a free-standing (-111) film of 6 cation layers cut from monoclinic (P21/c) HfO2, bare, doped with 1 Y for Hf and 1 interstitial H per 44 Å² cell, dopants in the second cation layer | r²SCAN+rVV10 (remark: this method missed its lab check) | energy of segregation from the film centre (negative if exothermic): 0.018 eV per Y
polar o-phase (Pca21) Hf$_{0.5}$Zr$_{0.5}$O$_{2}$ (001) film with 6 layers of metal ions and vacuum on both sides, polar axis c, Hf and Zr in alternate planes, 1×2 cell, with 2 × (OH⁻ added on the positive face and H⁺ added on the negative face), doped with 2 Y for Hf and 1 O vacancy per 53 Å² cell, dopants in the outermost cation layer at the polarization's positive face | PBEsol on r²SCAN+rVV10 geometries (remark: the same calculation in r2SCAN+rVV10 missed its lab check; includes a lasting rearrangement of the host; the doped film is only metastable with the dopants in the middle; includes a lasting rearrangement of the host with the dopants in the middle) | energy of segregation from the film centre (negative if exothermic): -0.206 eV per Y